{"formula": "PtSO4", "sg": "I-4", "xc": "HSE", "calculated band gap [eV]": 3.47}
{"formula": "tetragonal Al4PdSi", "sg": "P4/mmm", "xc": "AM05", "density of states within about 0.2 eV of the Fermi energy [states/eV per atom]": 0.332}
{"formula": "monoclinic Y6P3TeS2", "sg": "C2/m", "xc": "GGA-PBEsol", "heat of formation [eV atom⁻¹]": -1.84}
{"formula": "tetragonal ScZn2LiO4", "sg": "I-42m", "xc": "r²SCAN", "remark": "without LO-TO splitting", "highest phonon wavenumber at q = 0 (without LO–TO splitting) [1/cm]": 620}
{"formula": "tetragonal CdNaCsS2", "sg": "I-4m2", "xc": "r²SCAN", "mean atomic volume [Å³ per atom]": 28.1}
{"formula": "trigonal RuSF", "sg": "P3m1", "xc": "r2SCAN+SOC", "density of states within about 0.2 eV of the Fermi energy [states/eV per atom]": 0.456, "maximum site-projected spin moment [μB]": 0.629, "maximum absolute m_orb over all atomic sites [μB]": 0.014}
{"formula": "Ga4AlInN4SbP", "sg": "Cm", "xc": "r2SCAN+SOC", "density of states within about 0.4 eV of the Fermi energy [states/eV per atom]": 0.193}
{"formula": "orthorhombic PtRuO4", "sg": "Cmmm", "case": "-1.2% isotropic strain within the (001) plane", "xc": "HISS", "remark": "doubtful: the run may have ended in a false, metastable or unconverged electronic or spin state", "calculated band gap [eV]": 0.51}